Crystal, Symmetry, Case, Method, Mean distance to the nearest neighbour [Å], Distance between the film's outermost nuclei [Å], Shortest distance between two atoms [Å]
CsCl-type FeAl(1 1 0) surface, -, 6.0 Å film, PBEsol, 2.458, 4.307, 2.439
TiAl2, Cmmm, "(010) surface, 18.1 Å film", PBEsol, 2.709, 16.27, 2.663